DFT results

Crystal	System	Method	Remark	Largest harmonic vibrational wave number ν̃ [cm-1]
aqueous [SbCl2(OH)2]⁻	seesaw, singlet	B3LYP-D4/C-PCM with no outer waters	-	3750
[PtCl2(H2O)2] species in an aqueous medium	square planar, singlet	B3LYP-D4/C-PCM with no outer waters	-	3762
[Ba(H3SiO4)(H2O)7]⁺ dissolved in water	dodecahedral, singlet, ligand bound by 1 OH, protonated at O ×2 and coordinated O; ligand, in any protonation state: silicate	B3LYP-D4/C-PCM with no outer waters	-	3848
aqueous NH2O⁻	singlet; ligand, in any protonation state: hydroxylamine	B3LYP-D4/C-PCM with no outer waters	-	3431
aqueous [ZrCl4(H2O)2]	octahedral, singlet	B3LYP-D4/C-PCM with no outer waters	-	3809
[In(C10H8N2)(H2O)4]3+ in water	octahedral, singlet, ligand bound by 2 ring N; ligand, in any protonation state: 2,2′-bipyridine	B3LYP-D4/C-PCM with no outer waters	-	3798
aqueous [Au(C3H4N2)(OH)(H2O)2]²⁺	square planar, singlet, ligand bound by 1 ring N, protonated at ring N; ligand, in any protonation state: imidazole	B3LYP-D4/C-PCM with no outer waters	-	3740
aqueous [MoCl5(H2O)]⁻	octahedral, triplet	B3LYP-D4/C-PCM with no outer waters	-	3786
[Pd(OH)4]²⁻ in aqueous solution	square planar, singlet	B3LYP-D4/C-PCM with no outer waters	-	3794
[TaF7]²⁻ in aqueous solution	capped trigonal prismatic, singlet	B3LYP-D4/C-PCM with no outer waters	-	604
[Cd(NO3)(OH)(H2O)4] species in an aqueous medium	distorted octahedral, singlet, ligand bound by 1 O; ligand, in any protonation state: nitrate	B3LYP-D4/C-PCM with no outer waters	-	3827
[Ba(OH)2(H2O)5] species in an aqueous medium	distorted capped trigonal prismatic, singlet	B3LYP-D4/C-PCM with no outer waters	-	3849
singly charged C3H8NO2 cation in the aqueous phase	singlet, protonated at amine N and carboxyl O; ligand, in any protonation state: β-alaninate	B3LYP-D4/C-PCM with no outer waters	-	3691
[Sr(C2H6O7P2)(H2O)5] species in an aqueous medium	square antiprismatic, singlet, ligand bound by 1 alcohol OH and 2 phosphoryl O, protonated at coordinated alcohol O and phosphoryl O ×2; ligand, in any protonation state: 1-hydroxyethane-1,1-diphosphonate	B3LYP-D4/C-PCM with no outer waters	-	3850
[Ge(C2H5O2)(OH)3] species in an aqueous medium	tetrahedral, singlet, ligand bound by 1 alcohol O, protonated at alcohol O; ligand, in any protonation state: ethylene glycol	B3LYP-D4/C-PCM with no outer waters	-	3795
[Fe(NH3)(H2O)5]3+ in water	octahedral, sextet	B3LYP-D4/C-PCM with no outer waters	-	3797
[Al(C7H5O2)(H2O)5]²⁺(aq)	octahedral, singlet, ligand bound by 1 carboxyl O; ligand, in any protonation state: benzoate	B3LYP-D4/C-PCM with no outer waters	-	3807
[Ce(OH)2(H2O)5]⁺ dissolved in water	distorted capped trigonal prismatic, doublet	B3LYP-D4/C-PCM with no outer waters	-	3845
[Fe(C6H4O2)(H2O)4]⁺ dissolved in water	octahedral, sextet, ligand bound by 2 phenolic O; ligand, in any protonation state: catecholate	B3LYP-D4/C-PCM with no outer waters	a ligand is largely a radical, so the oxidation state is only formal	3831
[Al(C6H4O2)(H2O)4]⁺ dissolved in water	octahedral, singlet, ligand bound by 2 phenolic O; ligand, in any protonation state: catecholate	B3LYP-D4/C-PCM with no outer waters	-	3810
[Cu(C2H6O2)(H2O)5]²⁺(aq)	octahedral, doublet, ligand bound by 1 alcohol OH, protonated at alcohol O and coordinated alcohol O; ligand, in any protonation state: ethylene glycol	B3LYP-D4/C-PCM with no outer waters	-	3841
[Pb(C6H4N3)(H2O)5]⁺ dissolved in water	roughly pentagonal pyramidal, singlet, ligand bound by 1 ring N; ligand, in any protonation state: benzotriazole	B3LYP-D4/C-PCM with no outer waters	-	3818
aqueous [LaCl(H2O)7]²⁺	square antiprismatic, singlet	B3LYP-D4/C-PCM with no outer waters	-	3842
[In(C2O4)3]3- in aqueous media	distorted octahedral, singlet, ligand bound by 6 carboxyl O; ligand, in any protonation state: oxalate	B3LYP-D4/C-PCM with no outer waters	-	1689